DFT results

Compound; System; Theory; Remark; Average defect-induced change in the initial-state O 1s binding energy of the same atoms [eV]
amorphous phase of InGaZnO4 (270 K/ps quench); "12 non-hydroxyl O atoms (those within 4 Å of the defect) at interstitial H (charge +1; as a hydroxyl; nearest metals In at 2.7 Å, Zn at 2.8 Å, In at 2.8 Å, In at 3.1 Å and In at 3.1 Å)"; r2SCAN; "not checked against measurements; a learned potential made the glass; includes a lasting rearrangement of the glass; without the cell's charged background, about 0.2 eV higher per unit of positive charge"; 0.05